DFT results

intermetallic Y6IrBi2 (P-62m) | r²SCAN+rVV10 (remark: metallic, and in good metals electrons carry most of the heat) | Pugh's ductility index (B/G) 2.29 | speed of sound (longitudinal) 3.75 km s⁻¹ | transverse acoustic velocity 1.97 km s⁻¹ | average sound velocity 2.21 km s⁻¹ | Debye temperature TD 216 K | κ_min 0.47 W m-1 K-1
LaAu2Sb (Pmmn) | r2SCAN | (ρλ)_max (worst transport axis) 34.0 ×10⁻¹⁶ Ω m²
intermetallic Cr2MnZn (P4mm) | r2SCAN | maximum sphere-projected spin moment 3.80 Bohr magnetons
Rb3Dy2ErS6 (rubidium dysprosium erbium sulfide) (C2/m) | r²SCAN+rVV10 (remark: 4f levels left out) | theoretical energy gap 2.60 eV